Calculated properties

Q: What does DFT (PBEsol) give for the (111) surface of Cu3Au-type Au3Pd (slab thickness = 9.5 Å)?
A: The work function is 5.38 eV.